Fe substituting for Ga at the 180° domain wall on (21-30) in wurtzite GaN, stepped IDB* (a kink each 2½ cells), propagating through movement of those kinks, net defect charge 0, one defect in each 87 Å² of wall
functional: r2SCAN+rVV10
remark: not checked against measurements
activation energy for the domain wall to step through the defect (easier direction): 1.018 eV
barrier to the wall stepping through the defect in the less favourable direction: 1.020 eV
ΔE_barrier for the DW to pass the defect, overall, easier direction: 1.219 eV
highest overall energy barrier for domain-wall motion past the defect in the harder direction: 1.219 eV
pristine-wall migration barrier for the same area of wall: 1.138 eV

fluorinated monoclinic HfO2 (001) bearing 7.6 bridge-bonded F/nm², then modified by 0.9/nm² substitutions of 2 F for an O, recoil ejection of HfF3 from the surface, single trajectory, E_recoil = 23.94 eV, HfF3 with its bridging ligands kicked collectively along the outward normal, 4 Hf–O + 3 F–Hf bonds to the surface, Hf depth 2.30 Å below the top atom, cell area 1.06 nm², 0 K, leaving fragment = kicked atoms + ligands still attached − any lost
functional: r2SCAN molecular dynamics
remark: may be off, as the trajectory didn't conserve energy well
restoring force on the departing fragment at 13.29 fs: 8.71 eV/Å
restoring force on the departing fragment at 26.16 fs: 7.54 eV/Å
restoring force on the departing fragment at 39.89 fs: 5.19 eV/Å
restoring force on the departing fragment at 54.9 fs: 4.47 eV/Å
restoring force on the departing fragment at 72.59 fs: 3.35 eV/Å
restoring force on the departing fragment at 90.39 fs: 0.04 eV/Å

Si on Ga's site with added H near the interface of Al2O3 on GaN(0001), at a depth of 0.9 Å in GaN, measured from interface 1 between its Ga face (0001) and Al2O3
functional: r2SCAN
remark: one site in one model; not checked against measurements
energy gained by moving H from an interstitial site 5.1 Å into GaN to the bound site, E_F at the conduction-band edge of GaN: 1.21 eV

Ru [P63/mmc], F-O pair (F off-centre on a vacant Ru site and interstitial O), 96-site supercell, 2.15 Å apart, sharing no host neighbours, F beside 3 Ru, O beside 3 Ru
functional: RPBE on rescaled r2SCAN geometries
remark: not checked against measurements; may include binding to the vacancy beside F; the interaction reaches far, so further shells and periodic images may matter
pair binding energy (positive when binding is favorable): 2.048 eV

amorphous oxide with a metal composition of In:Ga:Zn = 1:3:2, Zn atom (neighbours O at 1.87, 1.89 and 1.90 Å; nearest metal Zn at 2.78 Å; 2.33 Å from the defect) at an O vacancy (charge +2; the missing O was bonded to 1 In, 1 Ga and 2 Zn; nearest metals Ga at 1.9 Å, Zn at 2.3 Å, Zn at 2.3 Å, In at 2.8 Å and Zn at 3.4 Å)
functional: r2SCAN ΔSCF
remark: not checked against measurements; a learned potential made the glass; without the cell's charged background, about 0.2 eV higher per unit of positive charge
Zn 2p XPS binding energy shift vs. the mean over Zn atoms in the defect-free film: 0.66 eV

splitting of surface-bound CH3CHCH2 into surface-bound CH2CHCH2 and H on the Al/Rh-terminated (110) face of RhAl already carrying 5.9 Al(CH3) adsorbates per square nanometer, in-plane cell area 1.01 nm²
functional: harmonic transition-state theory on rev-vdW-DF2
remark: this method missed its lab check on clean surfaces' barriers; the surface itself rearranges; an adsorbed state may be short-lived; the layer rearranges into a higher form than its reference, and a lower one may exist
log10 of the reverse rate constant in s⁻¹ at 300 °C, per site at unit coverages: 1.5

β-Si3N4 (0001), clean surface, etch step CF4(g) → CF2 (on 1 N) + 2 F (each on 1 Si), with the surface's Si-N formed (CF4 breaking its C-F bond), surface area of 1.50 nm² per cell
functional: rev-vdW-DF2//r2SCAN+rVV10
remark: not checked against measurements; the surface is metastable, as it has a lower form
activation energy from the adsorbed state: 0.39 eV
E_TS − E_separated reactants: 0.16 eV
reverse activation energy: 4.87 eV
largest cumulative energy rise between any state and a later one on the reaction pathway: 0.39 eV

(2×1)-reconstructed Ge(100) surface with each dimer atom capped by a single H, etch step F2(g) → F (on a further Ge) + F (on the site's own Ge), with none of the surface's bonds parted, though Ge-Ge is stretched to 3.0 Å (the first reaction of F2 near the Ge-Ge back bond of (*Ge)2GeF2; once the site has reacted with 1 HF), simulation cell of 1.28 nm²
functional: r2SCAN+rVV10
remark: its k-points omit Γ, so the gap may be too wide
slab valence band maximum (VBM) including surface states, relative to vacuum, before reaction: -5.26 eV
lowest unoccupied orbital energy of the initial slab on the absolute vacuum scale: -3.79 eV

rutile tin dioxide [P42/mnm], Cd at the Sn position (Cd_Sn), charge 0, spin 1, about D2h symmetry, nucleus: Sn with 6 O at 2.06 to 2.07 Å, 4.21 Å from the atom with the most spin, mean of 8 alike
functional: PBEsol on HSE06 geometries
remark: the isotropic part lacks core polarization
isotropic component of the tin-119 hyperfine tensor: 9.41 MHz
anisotropic ¹¹⁹Sn hyperfine coupling constant b (A∥ = a + 2b): -0.21 MHz

a-Ta2O5 functionalized with OH at 4.7 groups/nm², surface O atom (bonded to Ta, and to Al of the adsorbate; 1.2 Å below the adsorbate-free surface's top heavy atom) beside the adsorbed product of the step O-AlEt2* + H2O → O-AlEt(OH)* + C2H6 (earlier: AlEt3 monomer binds at O-H and loses Et as C2H6), adsorption density 0.79 nm⁻²
functional: HSE06 ΔSCF on r2SCAN+rVV10 geometries
remark: its lab check passed, but had no case like this; one small patch, and a learned potential made the glass; the surface is metastable, as it has a lower form; the product may have lower forms
O 1s BE (vs. E_vac of the adsorbate-free surface, one-point calibration to experiment): 534.65 eV
oxygen 1s core-electron binding energy shift (ΔCEBE) from the same level in the substrate: -0.66 eV

amorphous indium zinc oxide with an atomic In:Zn ratio of 2:1, O atom (bonded to 3 In and 1 Zn; 2.35 Å from the defect) at an O vacancy (charge +2; the missing O was bonded to 3 In and 1 Zn; nearest metals Zn at 2.1 Å, In at 2.4 Å, In at 2.5 Å, In at 3.0 Å and Zn at 3.7 Å)
functional: r2SCAN
remark: such values missed their lab check; a learned potential made the glass; includes a lasting rearrangement of the glass; the sign means little, as η is near 1
NQCC C_Q for ¹⁷O: -2.33 MHz
quadrupolar asymmetry parameter η_Q: 0.97

Al7BN8 [Cm], Si at the N position (Si_N), ordered alloy, substitution at a 2a site surrounded by 1 boron and 3 aluminum atoms on average 1.83 Å away, grown to best favour this substitution, with silicon and nitrogen chemical potentials of 0 and -2.69 eV referenced to the pure elements
functional: r2SCAN with HSE06 band edges
remark: the host itself is unstable; the chemical potentials are unsure; an unsure finite-size correction; not checked against measurements
ΔE_f(q = +4) with the Fermi energy at the VBM: -4.25 eV
ΔE_f(q = +3) with the Fermi energy at the VBM: -2.03 eV
formation energy (E_F = E_g/2): 5.60 eV

In2O3 (Ia-3) doped with fluorine to 4.8×10²⁰ cm⁻³ (1.04% of the oxygen sites), periodic neutral impurities, r2SCAN lattice of the undoped host, spin-orbit coupling neglected
functional: LAK on r2SCAN geometries
remark: not checked against measurements
carrier group velocity at the Fermi surface divided by that of the pristine host band, corrected for the array's zone folding: 1
spectral weight retained by the unfolded band at E_F: 99 %
F-derived fraction of the band at the Fermi level E_F: 0.3 %
site-projected band weight at the Fermi surface (replaced atom, before doping): 0.4 %

WCl4–Cl bond-breaking step WCl5* → WCl4* + Cl* on Si-terminated t-WSi2(112) with 3.2 N(CH3)2 nm⁻² preadsorbed, in-plane cell area 1.24 nm²
functional: harmonic transition-state theory on optB88-vdW//rev-vdW-DF2
remark: the same calculation in rev-vdW-DF2 missed its lab check on clean surfaces' barriers; only an estimate, as no saddle converged; may be too fast, as any rise to the separated fragments isn't counted
log10(k_f/s⁻¹) at 200 °C: 10.6
log10(k_f/s⁻¹) at 300 °C: 10.9
log10(k_f/s⁻¹) at 400 °C: 11.1
log10 of the unblocked reaction probability per gas-surface encounter at 300 °C (no blocking by the layer): 0.0

wurtzite aluminum nitride, vacancy-Si pair (v_Al–Si_Al), total magnetic moment 2 μB for q = +2 and 3 μB for q = +1, metastable configuration at q = +2
functional: r2SCAN
remark: may be a broken-symmetry spin state; the spin is unsure; the pair isn't bound at some charges; one charge would lose its carrier to a band
mass-weighted lattice relaxation ΔQ between the +2 and +1 charge states: 1.03 amu^½ Å
maximum displacement of any atom between the q = +2 and q = +1 geometries: 0.12 Å

SiO2 (amorphous, surface OH: 4.1 nm⁻²), band of the symmetric C-H stretch of CH2 bonded to two C (one mode per cell) at the reacting site before the step O-H* + O-Ru(EtCp)* → (O)2Ru* + EtCpH (earlier: Ru(EtCp)(dmpd) binds at O-H and loses dmpd as Hdmpd; dmpd = 2,4-dimethylpentadienyl), in-plane cell area of 1.5 nm²
functional: r2SCAN+rVV10
remark: such values missed their lab check in r2SCAN+rVV10; one small patch, and a learned potential made the glass
harmonic normal-mode frequency: 2988 cm^-1
Morse-estimated fundamental ν_01: 2859 cm^-1
ω_harm (D in place of H): 2178 cm^-1

the gas-phase protolysis Ga(CH3)I2 + HI → GaI3 + CH4
functional: PBE0-D3(BJ)//ωB97X-D3(BJ)
remark: the same calculation in ωB97M-V missed its lab check on activation energies
H(TS) − H(separated reactants) at 298 K on the singlet (S = 0) surface: 35.3 kJ mol⁻¹

Ni2Al3 [P-3m1], neutral missing Al atom (v_Al)
functional: PBEsol on r2SCAN geometries
remark: not checked against measurements
formation energy referenced to bulk Al: 3.15 eV

hexagonal lanthanum oxide, Ge at the La position (Ge_La), charge -2, spin 1/2, about C1 symmetry, nucleus: O with 5 La at 2.39 to 2.81 Å, 3.43 Å from the atom with the most spin
functional: DD-PBE0 on HSE06 geometries
remark: this charge is never the stable one
isotropic part of the ¹⁷O hyperfine tensor: -9.36 MHz
uniaxial hyperfine constant b of the oxygen-17 nucleus (A∥ = a + 2b): -2.37 MHz
¹⁷O NQCC: 1.61 MHz
Voronoi spin population of the atom: 0.024 electrons

platinum dialuminide [Fm-3m], W solute, Δμ_i ≤ 0 and vacancy E_f ≥ 0 as the only bounds on the rich limits, no limits from other compounds
functional: RPBE on r2SCAN geometries
remark: the same calculation in r2SCAN missed its lab check
activation energy for Al-vacancy-mediated diffusion at equilibrium under Pt-rich conditions, referenced to the most stable site: 2.33 eV
Q (V_Al mechanism, equilibrium, Al-rich, from the most stable site): 4.09 eV

F/a-Al2O3 at 7.2 F atoms nm⁻², C atom (bonded to 3 H and Si; one of 3 alike) of intact adsorbed SiHMe3, adsorption density 0.90 nm⁻²
functional: HSE06 ΔSCF on r2SCAN+rVV10 geometries
remark: not checked against measurements; one small patch, and a learned potential made the glass; the surface is metastable, as it has a lower form
core-level C 1s binding-energy shift (relative to C bonded to 3 H and Si in gaseous SiHMe3): 0.42 eV

a free-standing (-111) film of 6 cation layers cut from monoclinic (P21/c) ZrO2, bare, doped with 2 Gd for Zr and 1 O vacancy per 44 Å² cell, dopants in the middle layers
functional: r2SCAN+rVV10
remark: not checked against measurements
mean Δ bond vector, doped vs undoped, cation layer 1 from the surface, symmetrized over both faces: 0.10 Å
mean Δ bond vector, doped vs undoped, cation layer 2 from the surface, symmetrized over both faces: 0.14 Å
mean Δ bond vector, doped vs undoped, cation layer 3 from the surface, symmetrized over both faces: 0.28 Å

zincblende gallium phosphide [F-43m], Ag at the Ga position (Ag_Ga), net spin moment: 1 μB for charge -1, 0 μB for charge -2
functional: HSE06
mass-weighted lattice relaxation ΔQ between the -1 and -2 charge states: 1.79 amu^½ Å
maximum displacement of any atom between the q = -1 and q = -2 geometries: 0.07 Å

GaN(0001) with three OH and one H2O per four outermost Ga atoms, one on each, C atom (in C5HF6O2, which has no bond to the surface; bonded to O and 2 C; one of 2 alike) of reacted hexafluoroacetylacetone (enol) (split into C5HF6O2 (with no bond to the surface) and H (on O)), adsorption density 0.95 nm⁻²
functional: PBEsol ΔSCF on r2SCAN+rVV10 geometries
remark: not checked against measurements; the slab has an unscreened polarization field; the surface is metastable, as it has a lower form; other products may be lower; less sure, as electrons probably drifted into a level that the hole pulls down
core-level C 1s binding-energy shift (relative to C bonded to O and 2 C in gaseous Hhfac, a mean over 2 such atoms): -2.24 eV